DFT results

With r2SCAN + spin-orbit coupling, we obtain for ThCr2Si2-type BaZn2As2 (remark: The undoped crystal's own electrons and holes change the coefficient by 10 μV/K or more up to 10¹⁹ per cm³ at 300 K, up to 10²⁰ at 600 K and up to 10²⁰ at 900 K, and the second set's often at heavier doping and lower temperature too. Those values, of which some even have their sign reversed, hang on the overlap, and on giving electrons and holes the same relaxation time. r2SCAN can close a real gap. HSE06 gives these bands a gap of 0.27 eV) a Seebeck coefficient α at 300 K without doping of -16 uV/K, a Seebeck coefficient α at 600 K without doping of -31 uV/K and a Seebeck coefficient α at 900 K without doping of -36 uV/K.
Calculations on ZrSeS2 (P21/m) with r2SCAN+rVV10 and r2SCAN yield a Fröhlich coupling constant α for electrons of 0.626, a polaron binding energy for electrons of 20 meV, an effective mass of the electron polaron of 0.90 mₑ, a Fröhlich coupling constant α for holes of 0.525, a binding energy E_pol of a hole polaron of 17 meV and a polaron effective mass m_p* (holes) of 0.54 mₑ.
With DFT-r2SCAN, we obtain for Ga2Ge2O7 (P21/c, #14) a vibrational frequency with the highest IR intensity of 677 1/cm, a maximum IR mode intensity of 1342 km/mol, an infrared intensity sum of 7110 km/mol and a maximum polar-mode LO frequency ω_LO of 1079 1/cm.
With r2SCAN+rVV10, we obtain for CuIn5Se8 (P-42m) (at 600 K) a phonon frequency below which 50% of the heat is carried of 29 1/cm and a phonon frequency below which 90% of the heat is carried of 61 1/cm.
With DFT-r2SCAN, we obtain for SiBPN4 (R3, #146) a vibrational frequency with the highest IR intensity of 1236 1/cm, a maximum IR mode intensity of 3274 km/mol, an infrared intensity sum of 10070 km/mol and a maximum polar-mode LO frequency ω_LO of 1538 1/cm.
With DFT-r2SCAN, we obtain for CuCoPtS4 (Imma, #74) a distance between the nearest cobalt and sulfur atoms of 2.26 angstrom, a distance between the nearest copper and sulfur atoms of 2.29 angstrom and a distance between the nearest platinum and sulfur atoms of 2.37 angstrom.
Calculations on BaBiO(AsO4) (P-1, #2) with DFT-r2SCAN yield an average phonon frequency of the Ba atoms of 101 1/cm, an average phonon frequency of the Bi atoms of 107 1/cm, an average phonon frequency of the As atoms of 322 1/cm and an average phonon frequency of the O atoms of 412 1/cm.
Calculations on Ba2Ag2HfSe5 (C2/m, #12) with r2SCAN+rVV10 yield a frequency of the highest phonon mode of 212 1/cm, a zone-center wavenumber ν_LO of the highest longitudinal mode of 211 1/cm, a centroid of the phonon DOS of 109 1/cm, a Debye temperature from the mean phonon frequency of 210 K, a maximum phonon gap of 0 1/cm and an E_ZPE of 20.4 meV/atom.